{"compound": "a single Al adatom on Ta(110) under 3% of biaxial tension", "method": "r²SCAN+rVV10", "d_min(adatom–Ta) at the lowest-energy adsorption site [angstrom]": 2.60, "adatom height at the lowest-energy site, relative to the outermost atom of the clean surface [angstrom]": 1.75, "Bader charge at the most stable site [e]": 0.13, "adatom local spin magnetic moment, magnitude, by Hirshfeld analysis at the energetically most favorable site [Bohr magnetons]": 0.01}